DFT results

r2SCAN+rVV10 run on freestanding (101)-oriented Hf0.5Zr0.5O2 thin film 6 cation layers thick, cut from the ferroelectric orthorhombic Pca2_1 phase, polar axis along c, alternating Hf and Zr planes, clean surfaces (remark: not checked against measurements) finished: mean cation–O bond length for 2-coordinate O on the negatively polarized surface = 1.99 angstrom, average partial charge (Bader) of O with cation coordination number 2 at the negative polar surface = -1.23 e, mean cation–O bond length for 3-coordinate O on the negatively polarized surface = 2.13 angstrom, average partial charge (Bader) of O with cation coordination number 3 at the negative polar surface = -1.31 e
r2SCAN+rVV10 run on freestanding (111)-oriented HfO2 thin film 5 cation layers thick, cut from the ferroelectric orthorhombic Pca2_1 phase, polarization along c, 1 NH2⁻ adsorbed on the positive surface and 1 H⁺ on the negative surface per 45 Å² cell (remark: not checked against measurements) finished: mean cation–O bond length for 2-coordinate O on the negatively polarized surface = 2.00 angstrom, average partial charge (Bader) of O with cation coordination number 2 at the negative polar surface = -1.28 e, mean cation–O bond length for 3-coordinate O on the negatively polarized surface = 2.14 angstrom, average partial charge (Bader) of O with cation coordination number 3 at the negative polar surface = -1.33 e, mean cation–O bond length for 4-coordinate O on the negatively polarized surface = 2.17 angstrom, average partial charge (Bader) of O with cation coordination number 4 at the negative polar surface = -1.33 e